DFT results

formula  space group  method  elastic stiffness coefficient c44 [GPa]  Poisson's ratio (Voigt–Reuss–Hill average)  aggregate compressional wave velocity V_P [km/s]  transverse wave speed c_T in a polycrystalline solid [km/s]  Debye temperature from elastic wave velocities [K]
trigonal Hg3Se2Te  P3m1, #156  PET-OMAD-S (machine-learned potential)  10.51  0.375  2.795  1.250  134.1